{"compound": "gas-phase oxidative addition RhCp + SiH2Cl2 → Rh(SiH2Cl)CpCl", "method": "CCSD(T)//ωB97X-D3(BJ)", "remark": "the same calculation in ωB97M-V missed its lab check on activation energies; its basis overbinds saddles with such heavy atoms, so the barrier is probably too low", "ΔHTS (298 K, singlet, step 2 of 2, vs. separated reactants) [kJ/mol]": -144.2}
{"compound": "gas-phase ligand exchange Ir(acac)(cod) + Si2H6 → IrH(cod) + CH3C(O)CHC(CH3)OSiH2SiH3", "system": "acac: acetylacetonate, cod: 1,5-cyclooctadiene", "method": "ωB97M-V//ωB97X-D3(BJ)", "remark": "not checked against measurements", "ΔHTS (298 K, singlet, step 1 of 2, vs. separated reactants) [kJ/mol]": 10.7}
{"compound": "gas-phase reaction between MoO2I2 and SiCl3 yielding MoO2I and SiCl3I by abstraction", "method": "r2SCAN-D4//ωB97X-D3(BJ)", "remark": "the same calculation in ωB97M-V missed its lab check on activation energies; the saddle lies below the separated products; part of the path wasn't followed, so the barrier may be higher", "transition-state enthalpy at 298 K (relative to the separated reactants, doublet path) [kJ/mol]": -10.6}
{"compound": "gas-phase ligand-exchange reaction RhCl3 + BH3 → RhHCl2 + BH2Cl", "method": "ωB97M-V//ωB97X-D3(BJ)", "remark": "not checked against measurements; a ground state's spin is unsure; part of the path wasn't followed, so the barrier may be higher", "transition-state enthalpy at 298 K (relative to the separated reactants, triplet path) [kJ/mol]": -62.8}